With AM05, we obtain for CaSeTeZn (space group R3m, no. 160) a lowest q = 0 optical phonon frequency ν_opt (minus sign if imaginary) of 23.48 cm⁻¹.

Calculations on AlF5Nb (space group Immm, no. 71) with MACE-MPA-0 (machine-learned potential) yield a lowest q = 0 optical phonon frequency ν_opt (minus sign if imaginary) of 36.67 cm⁻¹.

Calculations on GaHf4S8 (space group F-43m, no. 216) with hybrid DFT (HSE06) yield a lowest q = 0 optical phonon frequency ν_opt (minus sign if imaginary) of 71.72 cm⁻¹.

With MACE-MPA-0 (machine-learned potential), we obtain for silver aluminum telluride (space group Pna21, no. 33) a lowest q = 0 optical phonon frequency ν_opt (minus sign if imaginary) of 29.13 cm⁻¹.

Calculations on AlCu4In (space group C2/m, no. 12) with DFT (PBEsol) yield a lowest q = 0 optical phonon frequency ν_opt (minus sign if imaginary) of 73.90 cm⁻¹.

With PET-OMat-S (machine-learned potential), we obtain for CdNi2Y (space group P63/mmc, no. 194) a lowest q = 0 optical phonon frequency ν_opt (minus sign if imaginary) of 77.95 cm⁻¹.

Calculations on CoGaOsZr (space group F-43m, no. 216) with optPBE-vdW yield a lowest q = 0 optical phonon frequency ν_opt (minus sign if imaginary) of 168.2 cm⁻¹.

Calculations on YAuZn4 (space group F-43m) with MACE-MPA-0 (machine-learned potential) yield a lowest q = 0 optical phonon frequency ν_opt (minus sign if imaginary) of -34.03 cm⁻¹.

With PET-OMat-S (machine-learned potential), we obtain for CoFe2NiTi (space group P4mm, no. 99) a lowest q = 0 optical phonon frequency ν_opt (minus sign if imaginary) of 77.42 cm⁻¹.

With MACE-MPA-0 (machine-learned potential), we obtain for Hf2O8VZr (space group Pmm2, no. 25) a lowest q = 0 optical phonon frequency ν_opt (minus sign if imaginary) of 33.76 cm⁻¹.

With MACE-MPA-0 (machine-learned potential), we obtain for Al2In2P5Sb (space group I-4m2, no. 119) a lowest q = 0 optical phonon frequency ν_opt (minus sign if imaginary) of 27.80 cm⁻¹.

With EAM (force field), we obtain for CoCu2 (space group P-3m1, no. 164) a lowest q = 0 optical phonon frequency ν_opt (minus sign if imaginary) of 94.33 cm⁻¹.

Calculations on CoMoRuW (space group Pmm2, no. 25) with SevenNet-l3i5 (machine-learned potential) yield a lowest q = 0 optical phonon frequency ν_opt (minus sign if imaginary) of -29.69 cm⁻¹.

Calculations on Sr4SbAsBr2 (space group P21/m) with PET-OMat-S (machine-learned potential) yield a lowest q = 0 optical phonon frequency ν_opt (minus sign if imaginary) of 28.42 cm⁻¹.

With DFT (PBEsol), we obtain for BeHg3STe3 (space group Amm2) a lowest q = 0 optical phonon frequency ν_opt (minus sign if imaginary) of 21.66 cm⁻¹.

Calculations on NiRu2Ti (space group P4/mmm, no. 123) with BEEF-vdW yield a lowest q = 0 optical phonon frequency ν_opt (minus sign if imaginary) of 141.0 cm⁻¹.

Calculations on C26H17F2NO4 (space group P-1, no. 2) (at 6 gigapascals) with r²SCAN+D3(BJ) yield a lowest q = 0 optical phonon frequency ν_opt (minus sign if imaginary) of 51.10 cm⁻¹.

With PET-MAD-S 1.6 (machine-learned potential), we obtain for HgMg3Te5Zn (space group R3m, no. 160) a lowest q = 0 optical phonon frequency ν_opt (minus sign if imaginary) of 19.42 cm⁻¹.

Calculations on O12ReW3 (space group I4mm, no. 107) with SevenNet-l3i5 (machine-learned potential) (remark: doubtful) yield a lowest q = 0 optical phonon frequency ν_opt (minus sign if imaginary) of 26.21 cm⁻¹.

Calculations on TaFeAs (space group P-62m) with DFT (PBEsol) yield a lowest q = 0 optical phonon frequency ν_opt (minus sign if imaginary) of 87.59 cm⁻¹.

With r²SCAN+D3(BJ), we obtain for C9H5N (space group P-1) a lowest q = 0 optical phonon frequency ν_opt (minus sign if imaginary) of 25.74 cm⁻¹.

Calculations on W3Pt2Ni (space group P4/mmm) with PET-OMat-S (machine-learned potential) yield a lowest q = 0 optical phonon frequency ν_opt (minus sign if imaginary) of 73.29 cm⁻¹.

Calculations on Co6Fe4Pd5Pt (space group P-1, no. 2) with EAM (force field) yield a lowest q = 0 optical phonon frequency ν_opt (minus sign if imaginary) of 60.89 cm⁻¹.

Calculations on LaNaO6Si2 (space group P4/mmm, no. 123) with DFT (PBEsol) yield a lowest q = 0 optical phonon frequency ν_opt (minus sign if imaginary) of 156.1 cm⁻¹.

With hybrid DFT (HSE06), we obtain for Fe2GeLa (space group P63/mmc, no. 194) (remark: doubtful: the cell isn't fully relaxed) a lowest q = 0 optical phonon frequency ν_opt (minus sign if imaginary) of 55.03 cm⁻¹.

Calculations on Cd8Cu3Ir (space group Pm-3m, no. 221) with BEEF-vdW yield a lowest q = 0 optical phonon frequency ν_opt (minus sign if imaginary) of 57.20 cm⁻¹.

Calculations on HfIrLiSi (space group F-43m, no. 216) with MACE-MPA-0 (machine-learned potential) yield a lowest q = 0 optical phonon frequency ν_opt (minus sign if imaginary) of 144.7 cm⁻¹.

With PET-OMat-S (machine-learned potential), we obtain for CrCu5 (space group Cmmm, no. 65) a lowest q = 0 optical phonon frequency ν_opt (minus sign if imaginary) of 145.2 cm⁻¹.

Calculations on LiSe2Yb (space group R-3m, no. 166) with DFT (PBEsol) yield a lowest q = 0 optical phonon frequency ν_opt (minus sign if imaginary) of 119.8 cm⁻¹, a mean high-frequency relative permittivity of 7.103, a n∞ (orientational average) of 2.665 and an optical anisotropy Δn (ne − no) of -0.264.

Calculations on L10 HgPd with DFT (r2SCAN) yield a lowest q = 0 optical phonon frequency ν_opt (minus sign if imaginary) of 115.2 cm⁻¹.

Calculations on manganese diboride (space group P6/mmm, no. 191) with DFT (r2SCAN) (remark: not the ground state; doubtful) yield a lowest q = 0 optical phonon frequency ν_opt (minus sign if imaginary) of 338.2 cm⁻¹.

Calculations on In2Ni6SbSn (space group P-6m2, no. 187) with PET-OMat-S (machine-learned potential) yield a lowest q = 0 optical phonon frequency ν_opt (minus sign if imaginary) of 62.21 cm⁻¹.